Calculated properties

Y₈Te₃ in C2/m, +2% biaxial strain parallel to (100) by BEEF-vdW → density of states within about 0.4 eV of the Fermi level 1.132 states/eV per atom
LiBiO2 in P4/nmm by DFT (LDA) → mean electron effective mass 0.18 electron masses
InScSe2 in C2/m by DFT-PBEsol (remark: doubtful: it relaxed to a cell whose proportions differ from the given one's by over 8%) → density of states within about 0.4 eV of the Fermi level 0.121 states/eV per atom
Ni₂SbAsO₈ in Imm2 by DFT (LDA) → calculated band gap 0.00 eV
CoPtNi6Si8 in Pm by DFT-r2SCAN → lattice constant a 5.677 Å, lattice constant b 3.366 Å, lattice constant c 10.27 Å, density 7.031 g/cm³, mean distance to the nearest neighbour 2.276 Å, β of the conventional cell 90.23 °
Pd₂Ni₇ in P6̄2m by MACE-MPA-0 (machine-learned potential) → lowest optical phonon at the zone centre (negative if imaginary) 48.08 cm⁻¹
Fe₂Si in P6̄2m by WC → density of states within about 0.2 eV of the Fermi level 0.680 states/eV per atom, spin polarisation near the Fermi level -51.97 %, largest spin moment on one atom 2.131 μB
Cu₃CS₄ in I4̄2m, uniaxially strained by -0.5% along [001] by DFT-r2SCAN → calculated band gap 0.00 eV